Calculated properties

Ag2NiF4 (Pbam) by r²SCAN+U -> minimum Ni–F interatomic distance 1.98 Å, minimum Ag–F interatomic distance 2.36 Å
LaIr2O6 (P-31m) by r²SCAN -> minimum Ir–O interatomic distance 1.98 Å, minimum La–O interatomic distance 2.44 Å
Ba3SnSb2O9 (P-3m1) by r²SCAN -> minimum Sb–O interatomic distance 2.10 Å, minimum Sn–O interatomic distance 2.10 Å, minimum Ba–O interatomic distance 2.96 Å
cubic CoSe2 (Pa-3) by r²SCAN -> d_NN(Se–Se) 2.43 Å, minimum Co–Se interatomic distance 2.45 Å
ZrFeP (Pnma) by r²SCAN -> minimum Fe–P interatomic distance 2.37 Å, minimum Zr–P interatomic distance 2.66 Å
AgInSnSe4 (Imma) by r²SCAN+rVV10 -> minimum Ag–Se interatomic distance 2.58 Å, minimum Sn–Se interatomic distance 2.69 Å, minimum In–Se interatomic distance 2.74 Å
Na3Li3Fe2F12 fluoride garnet by r²SCAN+U -> minimum Li–F interatomic distance 1.84 Å, minimum Fe–F interatomic distance 1.94 Å, minimum Na–F interatomic distance 2.38 Å
RbY3F10 (Fm-3m) by r²SCAN -> minimum Y–F interatomic distance 2.21 Å, minimum Rb–F interatomic distance 2.80 Å
Ca2Al(SO4)2ClF2·4H2O (I4/m) by r²SCAN -> minimum H–O interatomic distance 0.98 Å, minimum S–O interatomic distance 1.48 Å, minimum Al–F interatomic distance 1.75 Å, minimum Ca–F interatomic distance 2.22 Å, minimum Ca–Cl interatomic distance 2.66 Å
RbNdTe2 (R-3m) by r²SCAN+rVV10 -> minimum Nd–Te interatomic distance 3.19 Å, minimum Rb–Te interatomic distance 3.63 Å
LaAgMgTe3 (P21/m) by r²SCAN+rVV10 -> minimum Ag–Te interatomic distance 2.80 Å, minimum Mg–Te interatomic distance 2.89 Å, minimum La–Te interatomic distance 3.23 Å
NaAgF4 (I4/mcm) by r²SCAN -> minimum Ag–F interatomic distance 1.93 Å, minimum Na–F interatomic distance 2.39 Å